Calculations on a Hf substitutional on Zr (HfZr) in intermetallic YZr2Pt9 (P4/mmm, #123) (on 1 of 4 sublattice sites) with HSE yield a density of states within about 0.4 eV of the Fermi level of 0.284 states/eV per atom. Calculations on a neutral O interstitial defect (O_{i}) in intermetallic CaCu2In (Pmma, #51) (supercell size: 32 atoms) with GGA-PBEsol yield a density of states within about 0.4 eV of the Fermi level of 0.389 states/eV per atom. With rev-vdW-DF2, we obtain for intermetallic ScHfPt4In2 (P-6m2, #187) a density of states within about 0.4 eV of the Fermi level of 0.513 states/eV per atom. With r²SCAN, we obtain for LaOs2B2 (lanthanum osmium boride) (Fddd, #70) a density of states within about 0.4 eV of the Fermi level of 0.413 states/eV per atom. Calculations on Ba2Ag6As5 (barium silver arsenide) (I4/mmm, #139) with HSE yield a density of states within about 0.4 eV of the Fermi level of 0.179 states/eV per atom. Calculations on a Ni substitutional on Au (NiAu) in intermetallic Y5Ru2Au (Fmmm, #69) (on 1 of 4 sublattice sites) with optB86b-vdW yield a density of states within about 0.4 eV of the Fermi level of 0.822 states/eV per atom. With HSE, we obtain for Ca2CoC2N2 (Ibam, #72) a density of states within about 0.4 eV of the Fermi level of 0.175 states/eV per atom. Calculations on a Hg substitutional on Zn (HgZn) (next to 6 Pd and 8 Zn) in intermetallic Pd2Zn3 (R-3m, #166) (on 1 of 21 sublattice sites) with r2SCAN+SOC (remark: doubtful) yield a density of states within about 0.4 eV of the Fermi level of 0.215 states/eV per atom.